First-principles data

According to HSE06 on r2SCAN geometries, an O atom (bonded to 2 Ga and 2 Zn; to 2 Ga and 1 Zn without the defect; 2.99 Å from the defect) at an O vacancy holding one H (charge +1; as H on metal; the missing O was bonded to 2 Ga and 1 Zn; nearest metals Ga at 1.8 Å, Ga at 2.7 Å, Zn at 3.0 Å, Zn at 3.5 Å and Ga at 3.6 Å) in non-crystalline Ga-Zn oxide of metal composition Ga:Zn = 1:1 (remark: such values missed their lab check; a learned potential made the glass) has a C_Q (e²qQ/h) of ¹⁷O of 2.63 MHz.
According to HSE06 on r2SCAN geometries, an O atom (bonded to 3 In and 1 Zn; 3.10 Å from the defect) at interstitial H (charge +1; as a hydroxyl; nearest metals Zn at 2.3 Å, Zn at 2.5 Å, In at 2.6 Å, In at 2.9 Å and Zn at 2.9 Å) in non-crystalline In-Zn oxide of metal composition In:Zn = 1:3 (remark: such values missed their lab check; a learned potential made the glass; includes a lasting rearrangement of the glass) has a C_Q (e²qQ/h) of ¹⁷O of 2.43 MHz.
According to r2SCAN meta-GGA, an O atom (neighbours Ga at 1.80 Å (which has 3 O), Ga at 1.95 Å (5 O), Zn at 1.95 Å (4 O); 2.7 Å from the defect) at an O vacancy (charge +2; the missing O was bonded to 1 In, 1 Ga and 1 Zn; nearest metals Ga at 2.4 Å, Zn at 2.6 Å, In at 2.6 Å, Ga at 2.8 Å and Ga at 2.9 Å) in amorphous In-Ga-Zn oxide (In:Ga:Zn = 1:4:1) (remark: such values missed their lab check; a learned potential made the glass) has a C_Q (e²qQ/h) of ¹⁷O of 6.64 MHz and a quadrupolar asymmetry of 0.48.
According to r2SCAN meta-GGA, an O atom (bonded to 2 Ga and 1 Zn at 1.78 to 1.95 Å) in non-crystalline Ga-Zn oxide of metal composition Ga:Zn = 2:1 (pristine, quenched model 6) (remark: such values missed their lab check; a learned potential made the glass) has a C_Q (e²qQ/h) of ¹⁷O of 4.83 MHz and a quadrupolar asymmetry of 0.78.
At the r2SCAN meta-GGA level, an O atom (bonded to 3 In and 1 Ga; to 2 In and 1 Ga without the defect; 2.40 Å from the defect) at interstitial H (charge -1; as H on metal; nearest metals Ga at 1.8 Å, In at 2.0 Å, In at 2.1 Å, Ga at 3.0 Å and Ga at 3.6 Å) in amorphous In-Ga oxide (In:Ga = 1:2) (remark: such values missed their lab check; a learned potential made the glass; usually not the lowest form at this charge) shows a C_Q (e²qQ/h) of ¹⁷O of 2.57 MHz and a quadrupolar asymmetry of 0.38.
According to r2SCAN meta-GGA, an O atom (bonded to 1 In and 2 Ga at 1.89 to 2.10 Å) in amorphous In-Ga-Zn oxide (In:Ga:Zn = 1:3:2) (defect-free, quenched sample 8) (remark: such values missed their lab check; a learned potential made the glass) has a C_Q (e²qQ/h) of ¹⁷O of 2.89 MHz and a quadrupolar asymmetry of 0.75.
At the HSE06 on r2SCAN geometries level, an O atom (bonded to 4 Ga; 3.84 Å from the defect) at an O vacancy (charge +2; the missing O was bonded to 3 Ga; nearest metals Ga at 1.6 Å, Ga at 2.1 Å, Ga at 2.2 Å, Ga at 3.1 Å and Ga at 3.3 Å) in Ga₂O₃ (amorphous) (remark: such values missed their lab check; a learned potential made the glass; includes a lasting rearrangement of the glass; the sign means little, as η is near 1) shows a C_Q (e²qQ/h) of ¹⁷O of -3.24 MHz.
At the LAK on r2SCAN geometries level, an O atom (bonded to 1 In, 1 Ga and 2 Zn; 3.45 Å from the defect) at an O vacancy with one H 4.2 Å away (charge -1; as H on metal; the missing O was bonded to 2 In and 2 Ga; the metals nearest to the vacant site are In at 1.6 Å, Zn at 1.8 Å, Ga at 1.9 Å, Ga at 3.1 Å and Ga at 3.6 Å) in amorphous In-Ga-Zn-O (In:Ga:Zn = 2:3:1) (remark: such values missed their lab check; a learned potential made the glass; it may ionize in a larger cell; metals trap two of the electrons, and in HSE06 such forms are almost never as stable as charge +1) shows a C_Q (e²qQ/h) of ¹⁷O of 2.69 MHz.